DFT results

According to DFT (LDA), Ag<sub>5</sub>Pt (P4/mmm, No. 123) has a mean atomic volume of 15.8 A^3/atom.